With DFT-PBEsol, we obtain for a single Bi adatom on the Ru(10-10) surface a distance to the nearest Ru atom (at the easiest hop's saddle) of 2.60 Å, a height above the clean surface's outermost atom (at the easiest hop's saddle) of 1.78 Å, a Bader charge (at the easiest hop's saddle) of 0.23 e and a magnitude of its Hirshfeld spin moment (at the easiest hop's saddle) of 0.00 μB.

With DFT-PBEsol, we obtain for a single Co adatom on Cu(111) with Ru in a quarter of its top layer (remark: the added element's arrangement is assumed) a distance to the nearest Ru atom (at its lowest site) of 2.19 Å, a height above the clean surface's outermost atom (at its lowest site) of 1.77 Å, a Bader charge (at its lowest site) of 0.20 e and a magnitude of its Hirshfeld spin moment (at its lowest site) of 2.10 μB.

With rev-vdW-DF2, we obtain for a single Pb adatom on bare RuAl(110) a distance to the nearest Ru atom (at the easiest hop's saddle) of 2.57 Å, a height above the clean surface's outermost atom (at the easiest hop's saddle) of 2.52 Å, a Bader charge (at the easiest hop's saddle) of 0.39 e and a magnitude of its Hirshfeld spin moment (at the easiest hop's saddle) of 0.00 μB.